Task: estimate the r²SCAN result for CuHfMo (space group P4/nmm, tetragonal).
Answer: computed band gap Eg 0.0 eV

Task: estimate the B1WC result for N3PZn2 (space group Cmc21, orthorhombic) (+1% biaxial strain in the (010) plane).
Answer: computed smallest direct gap 4.732 eV

Q: What does HSEsol give for Mo3NiRu2 (space group P-6m2, hexagonal)?
A: The B0 is 307 GPa.

Q: What does HSE06 give for MgMoTi2 (space group P4/mmm, tetragonal)?
A: The softest optical mode frequency at q = 0 (negative if unstable) is 116.8 cm^-1.

Task: estimate the r²SCAN result for O4Sn3Zn (space group Pm, monoclinic).
Answer: formation energy -1.3 eV per atom

Q: What does r²SCAN give for ScInW2N6 (space group Pm) (-3% biaxial strain in the (100) plane)?
A: The computed band gap Eg is 1.7 eV.

Task: estimate the r²SCAN result for AsBeCs (space group P4/nmm, tetragonal).
Answer: softest optical mode frequency at q = 0 (negative if unstable) 55.01 cm^-1

Task: estimate the optB86b-vdW result for CoRh5 (space group P4/mmm, tetragonal) (remark: doubtful: it includes the strain energy of another functional's geometry).
Answer: formation energy 0.0 eV per atom

Experiment gives CaO3Zr (Pnma) a Young's modulus of 180 GPa (ceramic).
Task: estimate the SevenNet-0+D3(BJ) (machine-learned potential) result for CaO3Zr (space group R3c, rhombohedral).
Answer: Hill-averaged shear modulus GH 67.03 GPa, Young's modulus (Voigt–Reuss–Hill average) 174.4 GPa, elastic constant C11 263.9 GPa, elastic constant C12 123.0 GPa, elastic constant C13 97.39 GPa and elastic constant C33 182.3 GPa

Q: What does r2SCAN+D3(BJ)-ATM give for double perovskite AlH6K2Li?
A: The computed band gap Eg is 3.2 eV.

Q: What does r2SCAN+rVV10 give for CoInK2O4 (space group Cm, monoclinic) (remark: doubtful: it includes the strain energy of another functional's geometry)?
A: The formation energy is -1.5 eV per atom.

Task: estimate the MACE-MPA-0 (machine-learned potential) result for Ag2BaNi3 (space group P6/mmm, hexagonal) (on the lattice of BaPt3Ag2).
Answer: softest optical mode frequency at q = 0 (negative if unstable) 39.88 cm^-1